Computed values

When the reaction [CH3O3S]* + Ru(tmm)(CO)3 → [CH3O3S]Ru(tmm)(CO)2* + CO (Ru(tmm)(CO)3 = tricarbonyl(trimethylenemethane)ruthenium) at a full inhibitor layer of methanesulfonic acid (bound by MeSO3H → CH3SO3* + ½ H2; 5.6 per nm²), less one molecule per cell, on bare TiN(100) (1.78 nm² cell) is calculated with r2SCAN+rVV10 (remark: not checked against measurements; from a constrained structure, not a true saddle; its electronic state is in doubt), the apparent barrier (transition state vs. separated reactants) is 1.23 eV and the activation energy E_a referenced to the adsorbed state is 2.05 eV.

When the reaction Hf(NMe2)4 → HfC8H24N4(H)* (in which the surface's O-H bond parts, with what it took from the surface in brackets; Hf(NMe2)4 = tetrakis(dimethylamido)hafnium) at a full inhibitor layer of p-toluidine (bound by toluidine + OH* → C7H8N* + H2O; 4.2 per nm²), less one molecule per cell, on a-HfO2 with an OH site density of 6.7 sites/nm² (1.19 nm² of surface per supercell) is calculated with ωB97M-V//r2SCAN+rVV10 (remark: not checked against measurements; one patch of a glass that a learned potential made), the apparent barrier (transition state vs. separated reactants) is -0.45 eV, the activation energy E_a referenced to the adsorbed state is 0.68 eV and the reaction energy to the adsorbed products, relative to the separated reactants is -1.02 eV.